compound & case & method & remark & result \\
\hline
reaction Si₂H₆* → SiH₃SiH₂* + H* on Si-terminated MnP-type RhSi(011) (axes b < a < c) precovered with 12.6 Si per nm² & surface cell area 1.58 nm² & rev-vdW-DF2 & the search may have missed a lower arrangement of the layer & TS Si···H distance (bond cleavage) 1.68 angstrom; magnitude of the TS imaginary frequency with the slab atoms held fixed 222 cm^-1; q_ads(TS), net Bader charge -0.20 e; ZPE correction to the forward barrier -0.07 eV \\
loss of one H atom from adsorbed SiH₂F₂ to the Si/Ti-terminated Ti₅Si₃(0001) surface, leaving SiHF₂* and H* & - & rev-vdW-DF2 & the program warned about an electronic state & TS Si···H distance (bond cleavage) 2.73 angstrom; magnitude of the TS imaginary frequency with the slab atoms held fixed 383 cm^-1; q_ads(TS), net Bader charge -1.36 e; ZPE correction to the forward barrier -0.08 eV \\
SiH₂I₂* → SiHI₂* + H* on Co/Si-terminated CoSi(100) with 3.2 Me-amd per nm² & 1.56 nm² cell, Me-amd: N,N'-dimethylacetamidinate & rev-vdW-DF2 & the layer has a lower arrangement that the search missed; the barrier may be too low, as DFT didn't follow the whole path & TS Si···H distance (bond cleavage) 2.32 angstrom; magnitude of the TS imaginary frequency with the slab atoms held fixed 388 cm^-1; q_ads(TS), net Bader charge -0.48 e; ZPE correction to the forward barrier -0.08 eV \\
SiH₃Cl* → SiH₂Cl* + H* over Si-terminated tetragonal MoSi₂(112) in the presence of 2.4 (CH₃)₃CN per nm² & surface cell area 1.65 nm² & rev-vdW-DF2 & - & TS Si···H distance (bond cleavage) 1.73 angstrom; magnitude of the TS imaginary frequency with the slab atoms held fixed 68 cm^-1; q_ads(TS), net Bader charge -0.48 e; ZPE correction to the forward barrier -0.05 eV \\
SiH₂Cl₂* → SiHCl₂* + H* step on Si-terminated Mo₃Si(110) at a N(CH₃)₂ precoverage of 3.7 nm⁻² & surface cell area 1.35 nm² & rev-vdW-DF2 & the layer rearranges into a higher form than its reference, and a lower one may exist; the search may have missed a lower arrangement of the layer & TS Si···H distance (bond cleavage) 2.21 angstrom; magnitude of the TS imaginary frequency with the slab atoms held fixed 374 cm^-1; q_ads(TS), net Bader charge -0.73 e; ZPE correction to the forward barrier -0.05 eV \\
SiHCl₃* → SiCl₃* + H* step on Si-terminated NbSi₂(101̄2) at a CH₃ precoverage of 7.8 nm⁻² & surface cell area 1.53 nm² & rev-vdW-DF2 & the surface itself rearranges; the layer rearranges into a higher form than its reference, and a lower one may exist; may include a further rebuilding of the surface; the saddle is mainly another motion than the bond's breaking & TS Si···H distance (bond cleavage) 1.54 angstrom; magnitude of the TS imaginary frequency with the slab atoms held fixed 44 cm^-1; q_ads(TS), net Bader charge -0.14 e; ZPE correction to the forward barrier -0.05 eV \\
dissociation of adsorbed Si₂H₆ into adsorbed SiH₃SiH₂ and H on I-precovered Mo(321) (6.3 I atoms per nm²) & surface cell area 1.11 nm² & rev-vdW-DF2 & the layer rearranges into a higher form than its reference, and a lower one may exist; the saddle is mainly another motion than the bond's breaking & TS Si···H distance (bond cleavage) 1.90 angstrom; magnitude of the TS imaginary frequency with the slab atoms held fixed 528 cm^-1; q_ads(TS), net Bader charge -0.93 e; ZPE correction to the forward barrier -0.07 eV \\
surface reaction SiH₂I₂* → SiHI₂* + H* on CsCl-type RuSi (110), Ru/Si-terminated, carrying 12.3 O per nm² beforehand & surface cell area 0.97 nm² & rev-vdW-DF2 & the layer has a lower arrangement that the search missed; the surface itself rearranges; counts from the reactant's rearranged layer; the search may have missed a lower arrangement of the layer; may include a further rebuilding of the surface & TS Si···H distance (bond cleavage) 1.84 angstrom; magnitude of the TS imaginary frequency with the slab atoms held fixed 117 cm^-1; q_ads(TS), net Bader charge -0.14 e; ZPE correction to the forward barrier -0.06 eV \\
the reaction SiHN(C(CH3)(NCH3))(CH3)* → SiN(C(CH3)(NCH3))(CH3)* + H* on Co/Si-terminated CoSi2(110) & - & rev-vdW-DF2 & - & TS Si···H distance (bond cleavage) 2.08 angstrom; magnitude of the TS imaginary frequency with the slab atoms held fixed 523 cm^-1; q_ads(TS), net Bader charge -1.09 e; ZPE correction to the forward barrier -0.09 eV \\
the reaction Si3H8* → SiH3SiHSiH3* + H* on Si-terminated C54-TiSi2(111) precovered with 4.4 CH3CH(CH3)O per nm² & 1.36 nm² cell & rev-vdW-DF2 & the layer has a lower arrangement that the search missed; the surface itself rearranges; counts from the reactant's rearranged layer; the top may be too high, as its layer is in a higher form than the reactant's; the search may have missed a lower arrangement of the layer & TS Si···H distance (bond cleavage) 2.04 angstrom; magnitude of the TS imaginary frequency with the slab atoms held fixed 449 cm^-1; q_ads(TS), net Bader charge -0.69 e; ZPE correction to the forward barrier -0.04 eV \\
the reaction SiH3N(CH3)2* → SiH2N(CH3)2* + H* on Si-terminated tetragonal WSi2(112) precovered with 14.5 Si per nm² & 1.24 nm² cell & rev-vdW-DF2 & the search may have missed a lower arrangement of the layer & TS Si···H distance (bond cleavage) 1.69 angstrom; magnitude of the TS imaginary frequency with the slab atoms held fixed 561 cm^-1; q_ads(TS), net Bader charge -0.37 e; ZPE correction to the forward barrier -0.11 eV \\
the reaction SiHI* → SiI* + H* on Si-terminated HfSi(210) (axes b < c < a) & - & rev-vdW-DF2 & - & TS Si···H distance (bond cleavage) 2.12 angstrom; magnitude of the TS imaginary frequency with the slab atoms held fixed 774 cm^-1; q_ads(TS), net Bader charge -0.73 e; ZPE correction to the forward barrier -0.09 eV \\
the reaction SiH4* + Cl* → SiH3* + HCl* on Ni-terminated δ-Ni2Si(100) (axes b < a < c) precovered with 5.7 Cl per nm² & 1.05 nm² cell & rev-vdW-DF2 & the barrier may be too high, as the path starts above the reactants' lowest state & TS Si···H distance (bond cleavage) 2.05 angstrom; d_TS(H-Cl), forming bond 1.56 angstrom; magnitude of the TS imaginary frequency with the slab atoms held fixed 370 cm^-1; q_ads(TS), net Bader charge 0.01 e; ZPE correction to the forward barrier -0.11 eV \\
SiH(a) → H(a) + Si(a) dissociation step on the Rh(100) facet & - & rev-vdW-DF2 & the saddle is mainly another motion than the bond's breaking & TS Si···H distance (bond cleavage) 1.56 angstrom; magnitude of the TS imaginary frequency with the slab atoms held fixed 687 cm^-1; q_ads(TS), net Bader charge 0.69 e; ZPE correction to the forward barrier -0.05 eV \\